Simulation summary

r²SCAN + T-matrix and Boltzmann transport gives a Co dopant on a Si site in 4H-silicon carbide (4H polytype, hexagonal (h) Si site, charge +1, no free-carrier scattering, 1e20 defects/cm³) (remark: this method missed its lab check on dopants that give free carriers; the defect's scattering is probably a little low) an in-plane (⊥ c) lattice thermal conductivity at 300 K of 243 W/(m K) and a κph(300 K) along c of 215 W/(m K). r²SCAN+rVV10 gives a free-standing (-111) film of 5 cation layers cut from monoclinic (P21/c) Hf0.5Zr0.5O2 (Hf and Zr in alternate planes, with 4 H2O taken up on each face per 44 Å² cell) (remark: this method missed its lab check) a γ_surf (mean of both faces, relative to the crystal and free H2O at 0 K) of -0.40 J m-2 and a ΔE per adsorbed H₂O with respect to the clean film (negative when adsorption is favored) of -1.253 eV. r2SCAN predicts that the inversion domain boundary of the type IDB* on (10-10) in ZnS (P63mc) (after sliding sideways from the ideal structure) (remark: not checked against measurements) has a fault energy per unit area of 155 mJ/m². HISS predicts that interstitial Au in monoclinic HfO2 (P21/c) (net spin 1 μB at charge 0 and 0 μB at charge -1) (remark: one charge is never the lowest (negative U); the host also self-traps holes; such values missed their lab check) has a vertical PL energy, valence band hole captured by the defect at q = -1 of 2.52 eV and a Franck-Condon photoionization energy for hole release from charge 0 of 5.55 eV. LAK + Boltzmann transport with a constant mean free path predicts that HfRuSi (P-62m) (r2SCAN structure) (remark: not checked against measurements) has a three-axis average of the transverse orbital MR at a field-mean free path product of 100 T nm of 1.8 %, a three-axis average of the transverse orbital MR at a field-mean free path product of 1000 T nm of 58 %, a longitudinal Lorentz-force magnetoresistance Δρ/ρ0 (three-axis mean, B × mean free path = 100 T nm) of 0.73 % and a longitudinal Lorentz-force magnetoresistance Δρ/ρ0 (three-axis mean, B × mean free path = 1000 T nm) of 13 %. HSE06 (relaxed in HSE06) gives the fluorine-on-oxygen substitutional defect in amorphous indium-gallium-zinc oxide (In:Ga:Zn molar ratio of 4:2:3) (mean over sites) (remark: a learned potential made the glass; not checked against measurements; some of its traps are shallow in r2SCAN, and may ionise in a larger cell) an Ec − ε(+1/−1) of -0.73 eV. a collision-limit estimate on ωB97M(2)//PBE0-D3(BJ) gives the gas-phase reaction [GaMe2(OMe)]2 → 2 GaMe2(OMe) (remark: not checked against measurements) an upper bound on log10(k∞/s⁻¹) at 200 °C of -0.6, an upper bound on log10(k∞/s⁻¹) at 300 °C of 2.9 and an upper bound on log10(k∞/s⁻¹) at 400 °C of 5.4. ωB97X-D3(BJ) predicts that gaseous Ni(MeCp)F⁻ (doublet, anion of: fluoro(methylcyclopentadienyl)nickel) has a Ni partial atomic charge (Hirshfeld) of 0.05 e, a MeCp Hirshfeld charge of -0.59 e, a F partial atomic charge (Hirshfeld) of -0.46 e, a Hirshfeld spin density on Ni of 0.93, an integrated Hirshfeld spin density on the methylcyclopentadienyl ligand of 0.04 and a Hirshfeld spin density on F of 0.03.